DFT results

Formula & Space group & Case & Functional & Remark & ΔE$_{sub}$ [eV] \\
\hline
AuIr$_2$Ti$_2$ & P4/mbm, No. 127 & Pt at the Ir position, 1 in 12 & PET-OMat-S (machine-learned potential) & - & -0.34 \\
CdIn$_2$O$_4$ & I4$_1$/amd, No. 141 & Nb at the Cd position, 1 in 4 & PET-OMAD-S (machine-learned potential) & - & -0.37 \\
In$_3$Se$_4$ & R$\bar{3}$m, No. 166 & Ir at the In position (6-fold site), 1 in 12 & r2SCAN & doubtful: it includes the strain energy of another functional's geometry & 1.30 \\
GeV$_7$ & Pm$\bar{3}$, No. 200 & Si at the Ge position, 1 in 4 & PBEsol & - & -0.43 \\
GaSe & - & Te at the Se position (site 1 of 3) in a sheet, 1 in 18 & BLYP+D3(BJ) & doubtful: it includes the strain energy of another functional's geometry & 0.57 \\
ZrNb2Si2C5 & P3m1 & P substituting for Si (site 2 of 2), 1 in 8 & HSE06 & - & 1.19 \\
Ca$_5$Mg & P$\bar{6}$m2, No. 187 & Ag at the Mg position, 1 in 4 & PBEsol & - & -0.72 \\
HgMgSe$_4$Zn$_2$ & I$\bar{4}$2m, No. 121 & Cu at the Zn position, 1 in 8 & PBEsol & - & 1.56 \\